G0W0@ωB97X-D3(BJ)//ωB97X-D3(BJ) run on gaseous AsF2Br, name: bromodifluoroarsine (remark: not checked against measurements) finished: binding energy of occupied level 9 counted down from the HOMO, degenerate levels counted once = 21.1 eV, binding energy of occupied level 10 counted down from the HOMO, degenerate levels counted once = 25.3 eV, binding energy of occupied level 11 counted down from the HOMO, degenerate levels counted once = 37.2 eV
G0W0@ωB97X-D3(BJ)//ωB97X-D3(BJ) run on gaseous tBuF, name: tert-butyl fluoride (remark: not checked against measurements) finished: binding energy of occupied level 9 counted down from the HOMO, degenerate levels counted once = 22.9 eV, binding energy of occupied level 10 counted down from the HOMO, degenerate levels counted once = 25.8 eV, binding energy of occupied level 11 counted down from the HOMO, degenerate levels counted once = 36.6 eV